Calculated properties

## ordered Hf0.25Ti0.75Au (No. 42)
HSE06 results
cell volume per atom: 17.7 Å³/atom

## Fe2Pd8Sb (No. 12)
PET-OMat-S (machine-learned potential) results
cell volume per atom: 15.4 Å³/atom